Computed values

DFT (r2SCAN) predicts that FeAl3N4 in P3m1 has a magnetisation with spins free to turn of 0.00 T and a net moment per magnetic atom with spins free to turn of 0.00 μB. r2SCAN+U+rVV10 gives cubic FeV₂O₄ in No. 227 a magnetisation with spins free to turn of 0.28 T and a net moment per magnetic atom with spins free to turn of 0.61 μB. r2SCAN+U gives Li4Mn8Fe3GaO16 in P-4m2 a magnetisation with spins free to turn of 0.22 T and a net moment per magnetic atom with spins free to turn of 0.66 μB. r2SCAN+rVV10 predicts that CsTl2Fe3O6 in P21 has a magnetisation with spins free to turn of 0.00 T and a net moment per magnetic atom with spins free to turn of 0.00 μB. DFT (r2SCAN) predicts that FeScGaIrO6 in P31m has a magnetisation with spins free to turn of 0.00 T and a net moment per magnetic atom with spins free to turn of 0.00 μB. DFT (r2SCAN) gives cubic Ba₃SrSc₂Os₂O₁₂ in No. 224 a magnetisation with spins free to turn of 0.00 T and a net moment per magnetic atom with spins free to turn of 0.00 μB. DFT (r2SCAN) gives Bi5Fe7O18 in C2 a magnetisation with spins free to turn of 0.09 T and a lead of the lowest order, collinear or not, over parallel spins of 272 meV per magnetic atom. r2SCAN+U gives tetragonal ZnCoMn₂O₄ in No. 121 a magnetisation with spins free to turn of 0.01 T and a net moment per magnetic atom with spins free to turn of 0.02 μB. DFT (LDA) gives hexagonal Mn₃Ge a magnetisation with spins free to turn of 0.00 T and a lead of the lowest order, collinear or not, over parallel spins of 135 meV per magnetic atom. DFT (r2SCAN) predicts that rhombohedral MgVO₂ in No. 166 has a magnetisation with spins free to turn of 0.00 T and a net moment per magnetic atom with spins free to turn of 0.00 μB. r2SCAN+rVV10 predicts that MnC6S in Amm2 has a magnetisation with spins free to turn of 0.00 T and a net moment per magnetic atom with spins free to turn of 0.00 μB. r2SCAN+U predicts that monoclinic Fe₃GaVO₈ in No. 8 has a magnetisation with spins free to turn of 0.54 T and a lead of the lowest order, collinear or not, over parallel spins of 106 meV per magnetic atom.